First-principles data

clean Si-Co-Si trilayer-terminated CoSi₂(111), C atom (bonded to H, 2 C and Pt; one of 3 alike) of intact adsorbed Pt(MeCp)Me3, coverage 0.91 per nm² / r2SCAN+rVV10 / bond length C-H: 1.08 Å / shortest bond length C-C: 1.40 Å / longest bond length C-C: 1.47 Å / bond length C-Pt: 2.32 Å / height above the adsorbate-free surface's top heavy atom: 2.6 Å